Simulation summary

Crystal & Case & Method & Remark & Result \\
\hline
amorphous InGaZnO4 & In atom (bonded to 6 O; 3.93 Å from the defect) at interstitial H (charge -1; as H on metal; nearest metals Ga at 1.6 Å, Zn at 1.8 Å, Zn at 2.9 Å, Zn at 3.2 Å and Zn at 3.3 Å) & r2SCAN & not checked against measurements; a learned potential made the glass; the structure isn't a minimum in HSE06; usually not the lowest form at this charge; without the cell's charged background, about 0.2 eV higher per unit of positive charge; with the core hole its sign may differ & In 1s binding energy shift without final-state effects, relative to the In average in the defect-free film -0.09 eV; In 1s BE shift (initial state only, same atom, defective minus pristine) -0.18 eV \\
amorphous mixed oxide of indium, gallium and zinc in the atomic proportions 4:1:1 & In atom (bonded to 5 O; 3.87 Å from the defect) (the lower in shift of 2 such) at an O vacancy (charge 0; the missing O was bonded to 1 In and 2 Ga; nearest metals Ga at 1.4 Å, In at 1.9 Å, Ga at 2.0 Å, In at 3.5 Å and In at 3.6 Å) & r2SCAN & not checked against measurements; a learned potential made the glass; with the core hole its sign may differ & In 1s binding energy shift without final-state effects, relative to the In average in the defect-free film -0.03 eV; In 1s BE shift (initial state only, same atom, defective minus pristine) 0.00 eV \\
amorphous In-Ga oxide (In:Ga = 3:1) & In atom (bonded to 6 O; 3.53 Å from the defect) at an O vacancy holding two H (charge 0; as two H on metals; the missing O was bonded to 2 In and 2 Ga; nearest metals Ga at 2.1 Å, In at 2.1 Å, Ga at 2.2 Å, In at 2.5 Å and Ga at 3.3 Å) & r2SCAN & not checked against measurements; a learned potential made the glass; with the core hole its sign may differ & In 1s binding energy shift without final-state effects, relative to the In average in the defect-free film -0.31 eV; In 1s BE shift (initial state only, same atom, defective minus pristine) -0.02 eV \\
amorphous In-Zn-O with In:Zn = 5:1 & In atom (bonded to 5 O; 3.91 Å from the defect) at interstitial H (charge +1; as a hydroxyl; nearest metals Zn at 2.2 Å, In at 2.5 Å, In at 2.5 Å, Zn at 2.7 Å and In at 2.8 Å) & r2SCAN & not checked against measurements; a learned potential made the glass; without the cell's charged background, about 0.2 eV higher per unit of positive charge; with the core hole its sign may differ & In 1s binding energy shift without final-state effects, relative to the In average in the defect-free film 0.24 eV; In 1s BE shift (initial state only, same atom, defective minus pristine) 0.04 eV \\
amorphous In-Zn-O with In:Zn = 1:1 & In atom (neighbours O at 2.11, 2.16, 2.18, 2.30, 2.45 and 2.47 Å; nearest metal Zn at 2.95 Å), defect-free, melt-quenched sample 3 & r2SCAN & not checked against measurements; a learned potential made the glass & In 1s binding energy shift without final-state effects, relative to the In average in the defect-free film 0.68 eV \\
amorphous mixed oxide of indium, gallium and zinc in the atomic proportions 5:1:3 & In atom (bonded to 6 O; 3.63 Å from the defect) at an O vacancy (charge 0; the missing O was bonded to 1 Ga and 2 Zn; nearest metals Ga at 1.6 Å, Zn at 1.7 Å, Zn at 1.7 Å, Zn at 3.0 Å and Zn at 3.2 Å) & r2SCAN & not checked against measurements; a learned potential made the glass; with the core hole its sign may differ & In 1s binding energy shift without final-state effects, relative to the In average in the defect-free film -0.12 eV; In 1s BE shift (initial state only, same atom, defective minus pristine) -0.04 eV \\
amorphous In2O3 & In atom (bonded to 5 O; 2.89 Å from the defect) at an O vacancy holding two H (charge 0; as two H on metals; the missing O was bonded to 4 In; nearest metals In at 2.0 Å, In at 2.1 Å, In at 2.9 Å, In at 3.2 Å and In at 3.6 Å) & r2SCAN & not checked against measurements; a learned potential made the glass; the structure isn't a minimum in HSE06; with the core hole its sign may differ & In 1s binding energy shift without final-state effects, relative to the In average in the defect-free film 0.09 eV; In 1s BE shift (initial state only, same atom, defective minus pristine) -0.06 eV \\
amorphous mixed oxide of indium, gallium and zinc in the atomic proportions 10:1:1 & In atom (neighbours O at 2.04, 2.05, 2.10, 2.24 and 2.32 Å; nearest metal In at 3.06 Å; 2.05 Å from the defect) at an O vacancy (charge +2; the missing O was bonded to 2 In and 1 Ga; nearest metals In at 2.0 Å, In at 2.2 Å, Ga at 2.3 Å, In at 3.6 Å and Zn at 3.8 Å) & r2SCAN & not checked against measurements; a learned potential made the glass; includes a lasting rearrangement of the glass; without the cell's charged background, about 0.2 eV higher per unit of positive charge; with the core hole its sign may differ & In 1s binding energy shift without final-state effects, relative to the In average in the defect-free film 0.28 eV; In 1s BE shift (initial state only, same atom, defective minus pristine) 0.63 eV \\